Compound  Symmetry  Case  Functional  Calculated bandgap [eV]  measured
monoclinic Si₆C₄SnGe  #8  -  optB88-vdW  0.00  -
zinc-blende GaN  F-43m  -  HSE06  3.05  band gap 3.3 eV (cubic)
orthorhombic CrVB₄  #47  -  r2SCAN+rVV10  0.00  -
hexagonal GaCdY  #186  at a pressure of 4 GPa  HSE06  0.00  -
tetragonal Al₃Fe₂Ca  #123  +1.12% [110]/[001] shear strain  MS2  0.00  -
Sn3NO4F3  R3  -  HSE06  2.68  -
rhombohedral MgSe  #160  [1-100] axis strained uniaxially by +1.6%  r²SCAN  3.29  unstrained MgSe (zinc blende, F-43m): band gap 4.05 eV (300 K)
trigonal Cd₃Mg₃S₄Te₂  #156  -  HISS  1.71  -
monoclinic LiInCaS₃  #12  -  PBEsol  1.47  -
monoclinic BiO₂  #15  [100] axis strained uniaxially by -2.4%  r²SCAN  1.65  unstrained BiO2 (monoclinic, C2/c): optical gap 2.0 eV (powder, UV-Vis diffuse reflectance)
CaLaAgS3  P21/m  -  HISS+SOC  2.44  -
rhombohedral Al₃InAs₂Sb₂  #160  -3% (0001) biaxial strain  DD-r2SCANH  1.32  -
hexagonal Ge₃SnC₄  #187  -  mTASK  0.88  -
LaTaO4  Cmc21  -1.5% biaxial strain in the (100) plane  r²SCAN  3.71  -
orthorhombic BaSi₂  -  -0.8% (010) biaxial strain  PBEsol0  1.93  unstrained BaSi2 (orthorhombic BaSi2 type, Pnma): band gap 1.3 eV (300 K, indirect)
KHCl2  I4/mcm  -  HSE06  6.87  -